Calculated properties

gaseous GeF2Cl, name: chlorodifluorogermyl radical
functional: ωB97M-V//ωB97X-D3(BJ)
Ge 4s weight in the excess-electron MO of the relaxed anion: 33 %
Cl 3p weight in the excess-electron MO of the relaxed anion: 26 %
Ge 4p weight in the excess-electron MO of the relaxed anion: 21 %
F 2p weight in the excess-electron MO of the relaxed anion: 18 %
rms radius of the anion orbital holding the extra electron after geometry relaxation: 1.9 Å